Calculated properties

Crystal; Space group; Case; Theory; Remark; Result
MoRu4Al3; I4/mmm; Ir substituting for Ru, 1 in 16; DFT-LDA; doubtful: it includes the strain energy of another functional's geometry; ΔE_sub -0.6 eV
Ta5Mo; C2/m; -; EAM (force field); -; "G_VRH 73.27 GPa; Hill-averaged Young's modulus 196.0 GPa; Poisson's ratio (Voigt–Reuss–Hill average) 0.338; speed of sound (longitudinal, polycrystalline) 4.353 km s⁻¹; transverse elastic wave velocity in the polycrystal 2.155 km s⁻¹; Debye temperature from elastic constants 277.1 K"
Mn2TiSe4; Cm; -; PET-OMat-S (machine-learned potential); -; average volume per atom 20 A^3/atom
WCoGe; P-62m; (10-10)-oriented surface, 20.7-Å-thick slab; r2SCAN+rVV10; -; work function Φ 4.5 eV
Mn2CoO6; C2/m; -; rVV10; not the ground state; average volume per atom 10 A^3/atom
Sc2TeS; R3m; (11-20) surface, 7.5 Å film; HSE; doubtful: it includes the strain energy of another functional's geometry; surface energy 0.9 J m-2
KPtF6; R-3m; (11-20) surface, 11.4 Å film; HSE; doubtful: the cells may be in different spin or electronic states, so their differences needn't come from the stated change; electronic DOS in a window of about ±0.2 eV centered on the Fermi energy 0.453 states/eV per atom
In4P3As; Pm; -; GGA-PBEsol; -; "calculated widest band gap in the vicinity of the Fermi level 0.321 eV; calculated E_gap (HOMO-LUMO) 0.321 eV"